the elementary reaction Al(CH3)2Cl* → Al(CH3)Cl* + CH3* on the Al-terminated (001) surface of θ-phase CuAl2 with chlorine preadsorbed at 8.2 atoms/nm² (cell cross-section 1.46 nm^2) was studied in harmonic transition-state theory on RPBE//rev-vdW-DF2 (remark: the surface itself rearranges; the layer rearranges into a higher form than its reference, and a lower one may exist; only an estimate, as no saddle converged; may be too fast, as any rise to the separated fragments isn't counted), where its log10 of the unblocked reaction probability per gas-surface encounter at 300 °C (no blocking by the layer) equals -38.9.
Within harmonic transition-state theory on RPBE//rev-vdW-DF2, the reaction Ru(PhEt)(chd)* → Ru(chd)* + PhEt* on Ru(0001) precovered with 7.5 O per nm² (1.59 nm² cell, PhEt: ethylbenzene, chd: 1,3-cyclohexadiene) (remark: any barrier to entering the layer is left out; may be too fast, as any rise to the separated fragments isn't counted) is found to have a log10 of the unblocked reaction probability per gas-surface encounter at 300 °C (no blocking by the layer) of -16.5.
the splitting of adsorbed CO into adsorbed carbon and oxygen atoms on the molybdenum (110) surface already carrying 10.7 fluorine atoms per square nanometer (cell cross-section 1.12 nm^2) was studied in harmonic transition-state theory on optB88-vdW//rev-vdW-DF2 (remark: the same calculation in rev-vdW-DF2 missed its lab check on clean surfaces' barriers; the layer has a lower arrangement that the search missed; any barrier to entering the layer is left out), where its log10 of the unblocked reaction probability per gas-surface encounter at 300 °C (no blocking by the layer) equals -2.0.
the reaction Ir(Me-amd)(CO)2* → Ir(Me-amd)(CO)* + CO* on Ir(111) precovered with 5.6 NH per nm² (1.61 nm² cell, Me-amd: N,N'-dimethylacetamidinate) was studied in harmonic transition-state theory on RPBE//rev-vdW-DF2 (remark: the layer has a lower arrangement that the search missed; the saddle has no imaginary mode on a rigid slab; the layer rearranges into a higher form than its reference, and a lower one may exist; the search may have missed a lower arrangement of the layer; may be too fast, as any rise to the separated fragments isn't counted), where its log10 of the unblocked reaction probability per gas-surface encounter at 300 °C (no blocking by the layer) equals -19.1.
Within harmonic transition-state theory on r2SCAN+rVV10//rev-vdW-DF2, the reaction AlH(CH3)2* → Al(CH3)2* + H* on Al/Sc-terminated Al3Sc(111) precovered with 8.6 Br per nm² (1.16 nm² cell) (remark: the same calculation in rev-vdW-DF2 missed its lab check on clean surfaces' barriers; the saddle has no imaginary mode on a rigid slab; any barrier to entering the layer is left out) is found to have a log10 of the unblocked reaction probability per gas-surface encounter at 300 °C (no blocking by the layer) of 0.0.
Within harmonic transition-state theory on optB88-vdW//rev-vdW-DF2, MoO2Br2* dissociation into MoO2Br* and Br* on the Si-terminated (112) surface of tetragonal MoSi2 with 8.1 preadsorbed Cl atoms per nm² (cell cross-section 1.24 nm^2) (remark: the same calculation in rev-vdW-DF2 missed its lab check on clean surfaces' barriers; the layer has a lower arrangement that the search missed; the barrier may be far too high, as the path may not begin at the reactant's lowest pose; the saddle has no imaginary mode on a rigid slab; the surface itself rearranges; the layer rearranges into a higher form than its reference, and a lower one may exist; may include a further rebuilding of the surface; may be too fast, as any rise to the separated fragments isn't counted) is found to have a log10 of the unblocked reaction probability per gas-surface encounter at 300 °C (no blocking by the layer) of -12.1.
Within harmonic transition-state theory on RPBE//rev-vdW-DF2, the decomposition of CH3CH2I* to C2H5* + I* over Rh(111) in the presence of coadsorbed cyclopentadienyl (Cp) at 1.9 nm⁻² (cell cross-section 1.57 nm^2) (remark: any barrier to entering the layer is left out) is found to have a log10 of the unblocked reaction probability per gas-surface encounter at 300 °C (no blocking by the layer) of -8.8.
Within harmonic transition-state theory on optB88-vdW//rev-vdW-DF2, Nb(CH3)3Cl2* → Nb(CH3)2Cl2* + CH3* on Si-terminated NbSi2(10-12) with 13.7 preadsorbed Si atoms/nm² (cell cross-section 1.53 nm^2) (remark: the same calculation in rev-vdW-DF2 missed its lab check on clean surfaces' barriers; the layer has a lower arrangement that the search missed; the barrier may be too high, as the path starts above the reactants' lowest state; may be too fast, as any rise to the separated fragments isn't counted) is found to have a log₁₀ of the surface reaction probability per collision from the gas phase at 300 °C of -4.4.
Within harmonic transition-state theory on RPBE//rev-vdW-DF2, the reaction NiCp(NO)* → Ni(NO)* + (Cp)* on Al/Ni-terminated NiAl(110) precovered with 4.3 C2H5 per nm² (cell cross-section 0.94 nm^2) (remark: the layer rearranges into a higher form than its reference, and a lower one may exist; a lower path may have been missed; only an estimate, as no saddle converged; may be too fast, as any rise to the separated fragments isn't counted) is found to have a log10 of the unblocked reaction probability per gas-surface encounter at 300 °C (no blocking by the layer) of -31.3.
Ta(CH3)3Cl2* → Ta(CH2)(CH3)2Cl2* + H* on I-precovered, Si-terminated TaSi2(10-12) (6.5 I/nm²) (cell cross-section 1.53 nm^2) was studied in harmonic transition-state theory on RPBE//rev-vdW-DF2 (remark: the surface itself rearranges; the layer rearranges into a higher form than its reference, and a lower one may exist; the search may have missed a lower arrangement of the layer; may be too fast, as any rise to the separated fragments isn't counted), where its log10 of the unblocked reaction probability per gas-surface encounter at 300 °C (no blocking by the layer) equals -40.2.